Calculated properties

zinc-blende GaP (F-43m), Cr on Ga's site, charge 0, spin 3/2, about C3v symmetry by PBEsol on HSE06 geometries → spin population summed over all Cr atoms 2.99 electrons, spin population summed over all Ga atoms 0.18 electrons, spin population summed over all P atoms -0.17 electrons